Computed values

Compound; Space group; Functional; Formation energy [eV per atom]
TlCuHfSe₃ (thallium copper hafnium selenide); Cmcm, #63; DFT-r2SCAN; -1.0
Ag₂FeF₈ (silver iron fluoride); P3̄m1, #164; r2SCAN+U; -1.6
YIrZn; Pnma; DFT-r2SCAN; -0.8
NaLiSnSe2; C2/m; r2SCAN+rVV10; -0.9
IrBiP (iridium bismuth phosphide); P2₁/c, #14; DFT-r2SCAN; -0.4
intermetallic Sc₆Cu₅Zn; Cmmm, #65; DFT-r2SCAN; -0.3
intermetallic V₅NiPd₄; P4/mmm, #123; DFT-r2SCAN; -0.2
CsLi2AcBi2; P-3m1; r2SCAN+rVV10; -0.9
Sc₅NiTe₂ (scandium nickel telluride); Pbam, #55; DFT-r2SCAN; -0.7
NaTlO (sodium thallium oxide); Pmmn, #59; r2SCAN+rVV10; -1.1
Ag4TeS4; I4/m; DFT-r2SCAN; 0.0
Ba2PoI2; P-3m1; r2SCAN+rVV10; -1.9
TmMnO3; P63cm; r2SCAN+U; -3.1
Y₃AgN (yttrium silver nitride); Imma, #74; DFT-r2SCAN; -0.9
intermetallic Pd₆CuAl₅; Immm, #71; DFT-r2SCAN; -0.8
intermetallic La₅Rh₂Pd₂; Cmce, #64; DFT-r2SCAN; -0.7
ordered Cs₂Te₀.₅S₀.₅; P4/mmm, #123; r2SCAN+rVV10; -1.2
intermetallic Sc₃Mg; P4/mmm, #123; DFT-r2SCAN; 0.0
intermetallic La₂Cu₄Al₃Sn; P4̄m2, #115; DFT-r2SCAN; -0.4
intermetallic RuAl₃; P4₂/mnm, #136; DFT-r2SCAN; -0.5
Ce₂NpZrN₄ (cerium neptunium zirconium nitride); P2/m, #10; DFT-r2SCAN; -1.7
La2Th2O7; P-4m2; DFT-r2SCAN; -3.9
La2Pd4ZnAl3; P-4m2; DFT-r2SCAN; -0.8
intermetallic TiNiRuGa; F4̄3m, #216; DFT-r2SCAN; -0.6
intermetallic Mg₃Zn₄Ga₂; C2/m, #12; DFT-r2SCAN; -0.1
Sr₂FeWO₆ (strontium iron tungsten oxide); P1̄, #2; r2SCAN+U; -2.7
Mg3Pd4Sn; I4/mmm; DFT-r2SCAN; -0.7
Ba2OsH6; Fm-3m; DFT-r2SCAN; -0.7
RaB₄S₇; Pmn2₁, #31; DFT-r2SCAN; -0.8
Cs₃La₂PuTe₆ (cesium lanthanum plutonium telluride); C2/m, #12; r2SCAN+rVV10; -1.7
CrGeOS; R3m, #160; r2SCAN+rVV10; -0.9
Zr₄Nb₂C₃Bi₃; C2/c, #15; DFT-r2SCAN; -0.6